(100) Ge3O4 surface (Pbam, No. 55), GeO termination above O by DFT-r2SCAN => calculated gap at face 1.88 eV